DFT results

At the DFT (r2SCAN) level, ordered ReS1.25Se0.75 in No. 156 (remark: doubtful: it includes the strain energy of another functional's geometry) shows a formation enthalpy of -0.22 eV atom⁻¹.
At the DFT (r2SCAN) level, HfSSe in No. 156 (biaxially strained by +0.5% in the (0001) plane) shows a calculated bandgap of 0.95 eV.